r2SCAN+rVV10 gives initially unpassivated silicon (111), 2×2 adatom model with rest atoms, after adsorbing 2.6 fluorine atoms per nm² (1.53 nm² cell) (remark: a rebuilt layer, which a real surface needn't reach; this method missed its lab check on level shifts) a vacuum level shift relative to the unmodified surface, referenced to the electrostatic potential deep in the slab of 0.40 eV.

DFT (r2SCAN) gives Mo3Al (Pm-3n, cubic) (Cr3Si-type structure, in tension along [110], other stresses relaxed) a lateral strain ε_lat normal to the plane containing the load axis and [001] at 15% longitudinal tensile strain of -4.8 %, a lateral strain ε_lat normal to the plane containing the load axis and [001] at 17.5% longitudinal tensile strain of -5.5 %, a lateral strain ε_lat normal to the plane containing the load axis and [001] at 20% longitudinal tensile strain of -6.1 %, a lateral strain ε_lat normal to the plane containing the load axis and [001] at 22.5% longitudinal tensile strain of -6.8 %, a lateral strain ε_lat normal to the plane containing the load axis and [001] at 25% longitudinal tensile strain of -7.3 % and a lateral strain ε_lat normal to the plane containing the load axis and [001] at 27.5% longitudinal tensile strain of -7.9 %.

LAK on r2SCAN geometries gives an O atom (bonded to 2 In and 1 Ga; 2.75 Å from the defect) at an O vacancy (charge 0; the missing O was bonded to 3 Ga; nearest metals Ga at 1.5 Å, Ga at 2.0 Å, Ga at 2.1 Å, In at 3.5 Å and Ga at 3.7 Å) in amorphous indium gallium oxide with an atomic In:Ga ratio of 1:5 (remark: such values missed their lab check; a learned potential made the glass) an oxygen-17 quadrupolar coupling C_Q of 5.05 MHz.

RPBE predicts that a lone Os ad-atom on Ni(111) has a d_min(adatom–Ni) at the saddle point of the lowest-energy hopping path of 2.30 Å, a vertical distance above the clean surface's outermost atom at the saddle of the minimum-barrier hop of 1.77 Å, a Bader charge at the transition state for the most favourable hop of -0.12 e and an adatom local spin magnetic moment, magnitude, by Hirshfeld analysis at the saddle of the minimum-barrier hop of 2.43 μ_B.

hybrid DFT (HSE06) gives interstitial H near the interface of HfO2/SiO2 on Si0.5Ge0.5(001) strained to Si (1.3 Å into the amorphous SiO2 from interface 1, the upper (001) face of Si0.5Ge0.5 against SiO2, bonded to 1 Si at charge +1, bonded to 1 Si at charge -1, Fermi level at the VBM of Si0.5Ge0.5, against H2 molecules) (remark: one site in one model; not checked against measurements) a ΔEf, charge state -1 of 0.76 eV.

r2SCAN+rVV10 gives the band of the O-H stretch of weakly hydrogen-bonded OH bonded to Si (the 2nd highest in wavenumber of 3 such; one mode per cell) at the reacting site after the step Hf-O-H* + HfCl4 → Hf-O-HfCl3* + HCl (earlier: HfCl4 binds at O-H and loses Cl as HCl, then H2O replaces the grafted group's Cl with OH, releasing HCl (three times)) on hydroxylated α-cristobalite SiO2(101) (single silanols, 4.9 OH/nm²) (1.6 nm² cell) (remark: such values missed their lab check in r2SCAN+rVV10; the product may have lower forms) a harmonic vibrational wavenumber ν̃ of 3698 cm⁻¹ and a harmonic vibrational frequency upon H-to-D isotopic substitution of 2693 cm⁻¹.

LAK on r2SCAN geometries predicts that an O atom (bonded to 3 Ga; to 4 Ga without the defect; 2.30 Å from the defect) at an O vacancy holding one H (charge -1; as H on metal; the missing O was bonded to 2 Ga and 2 Zn; nearest metals Zn at 1.6 Å, Ga at 1.8 Å, Ga at 2.1 Å, Zn at 2.2 Å and Ga at 3.2 Å) in amorphous gallium zinc oxide with an atomic Ga:Zn ratio of 5:1 (remark: such values missed their lab check; a learned potential made the glass; metals trap two of the electrons) has an oxygen-17 quadrupolar coupling C_Q of 4.08 MHz.

r2SCAN on r2SCAN+rVV10 geometries predicts that a surface O atom (bonded to H, and to Si of the adsorbate; 2.0 Å above the adsorbate-free surface's top heavy atom) beside reacted SiH2(NHtBu)2 (split into C8H21N2Si (on Cu and O) and OH (with O from the slab, with no bond to the surface)) on clean Cu2O(111) (coverage 0.81 per nm²) (remark: another termination may be more stable; the surface is metastable, as it has a lower form; includes a rearrangement of the slab; other products may be lower) has a ground-state partial charge on O from Bader analysis of -1.50 e and an atoms-in-molecules (AIM) charge on O with the core vacancy present and its charge counted of -1.03 e.